First-principles data

HfTiW2Mo2 (space group Imm2), on the lattice of HfZrW2Mo2; GGA-PBEsol; average nearest-neighbor distance ⟨d_NN⟩: 2.811 angstrom; average distance from the Ti site to its 16 nearest neighbors: 3.160 angstrom